## Pb3SiO8 (space group Immm)
r²SCAN results
volume: 12.4 Å³ per atom

## Cs2LiAlCl6 (space group Fm-3m), biaxially strained by +2.25% in the (111) plane, cell otherwise fixed
HSE06 results
calculated smallest direct gap: 5.237 eV
energy relative to the unstrained cell: 4.242 meV/atom
mean in-plane stress, positive in tension: 1.079 GPa

## ordered Hg0.2Zn0.8Te (space group Imm2)
PBEsol results
formation energy: -0.34 eV per atom

## KTlIn2Cl4 (space group P2/m)
r2SCAN+rVV10 results
formation energy: -1.32 eV per atom